Q: What does r2SCAN+rVV10 give for SnHf2In4O12 (space group P1) (remark: doubtful: it includes the strain energy of another functional's geometry)?
A: The enthalpy of mixing ΔH_mix from the P1 end members In4Sn3O12 and In4Hf3O12 is 8.655 meV atom⁻¹.

Q: What does PBEsol give for a (110) thin film of ZnTi2Zr3 (~9 Å thick, outermost Ti replaced by Hf) (remark: doubtful)?
A: The net spin moment is 0.12 μB/atom.

Q: What does OFR2 give for BiSc4Sb2 (space group I-42d)?
A: The density of electronic states g(E) within roughly 0.4 eV on either side of the Fermi level is 0.992 states/eV per atom.

Task: estimate the r2SCAN result for tantalum substituting for niobium (Ta(Nb)) in Mo2NbHfN4 (space group P3m1) (site fraction 1/4).
Answer: density of electronic states g(E) within roughly 0.4 eV on either side of the Fermi level 0.489 states/eV per atom

Q: What does PBEsol give for the (10-10) surface plane of CoZrC (space group P-62m) (20.6-Å-thick slab)?
A: The net spin moment is 0.16 μB/atom.

Q: What does r2SCAN+SOC give for the (110) surface plane of WTaSi4 (space group P4/mmm) (11.4-Å-thick slab)?
A: The surface energy σ is 2.39 J m⁻².

Task: estimate the PBEsol result for gallium substituting for gold (Ga(Au)) (11-fold site) in Sn2Zn3Au2 (space group P63/mmc) (site fraction 1/12).
Answer: density of electronic states g(E) within roughly 0.4 eV on either side of the Fermi level 0.327 states/eV per atom

Task: estimate the BEEF-vdW result for the (10-10) surface of La2Cu6P3 (space group P-62m) (18.5 Å film) (remark: doubtful: it includes the strain energy of another functional's geometry).
Answer: surface energy σ 1.01 J m⁻²

Task: estimate the PBEsol result for IrSr3O6 (space group P21/c) (remark: not the ground state).
Answer: highest spin moment of any atom 1.287 μ_B

Task: estimate the r2SCAN result for the (11-20) surface of YRh2PdGa4 (space group R-3m) (8.4 Å film).
Answer: work function 4.40 eV

Task: estimate the r2SCAN+SOC result for Sn substituting for Al (next to 3 Ni and 3 Pd) in Zr2PdNi3Al2 (space group P3m1) (1 in 8).
Answer: density of electronic states g(E) within roughly 0.4 eV on either side of the Fermi level 0.564 states/eV per atom

Q: What does PBEsol give for the (100) surface of Hf2Zr3Rh3 (space group Immm) (8.5 Å film)?
A: The surface energy σ is 2.23 J m⁻².

Q: What does LDA give for a (010) thin film of GaNi2P (≈8-Å-thick layer with the outermost P substituted by As, indices in the ordered crystal's lattice basis)?
A: The density of electronic states g(E) within roughly 0.2 eV on either side of the Fermi level is 0.520 states/eV per atom.

Task: estimate the r2SCAN result for a neutral vacant copper site (Va(Cu)) (site 1 of 2) in BiCu2AgF8 (space group I-4) (24-atom host supercell).
Answer: mean radial shift ⟨Δr⟩ of the defect's first neighbours (negative if inward) 0.376 Å and maximum host-atom displacement 0.422 Å

Q: What does PBEsol give for BiZnSrH (space group P3m1)?
A: The atomic volume is 21.7 Å³/atom.

Q: What does PBEsol give for the (100) surface plane of GaRhLa (space group P4/nmm) (4.3-Å-thick slab)?
A: The surface energy σ is 1.13 J m⁻².

Task: estimate the HSE06 result for the (010) surface plane of ZrCaO3 (space group Cmcm) (20.7-Å-thick slab).
Answer: average nearest-neighbor distance 2.121 Å, film thickness measured between the outermost atomic centers 19.73 Å and minimum interatomic distance 2.030 Å

Q: What does r2SCAN+SOC give for tin substituting for aluminum (Sn(Al)) (next to 6 Al, 3 Hf and 3 Ti) in Al2Ti4HfC3 (space group R3m) (site fraction 1/8)?
A: The density of electronic states g(E) within roughly 0.4 eV on either side of the Fermi level is 0.307 states/eV per atom.

Q: What does rMS-RPBEl give for a freestanding sheet of SnWS4 (space group Cm) (layer count 1) (remark: doubtful: it includes the strain energy of another functional's geometry)?
A: The heat of formation is -0.19 eV per atom.

Task: estimate the LDA result for the (100) surface plane of PtTe5 (space group P2/m) (5.1-Å-thick slab).
Answer: density of electronic states g(E) within roughly 0.2 eV on either side of the Fermi level 0.587 states/eV per atom

Q: What does r2SCAN give for Ir3RuCa2Si4 (space group P-4m2)?
A: The lattice constant a is 4.155 Å and the cell parameter along the c axis is 9.707 Å.

Q: What does r2SCAN give for Pt8Si (space group I4/mmm)?
A: The atomic volume is 15.0 Å³/atom.

Task: estimate the PBEsol result for a neutral Ca-on-La antisite in Ca2La2Ru (space group P4/mmm) (30-atom cell, from the pure elements).
Answer: formation enthalpy 0.12 eV

Q: What does r2SCAN give for F substituting for O in La2Cd2PSbO2 (space group P4mm) (1 in 8)?
A: The substitution energy E_sub is 0.57 eV.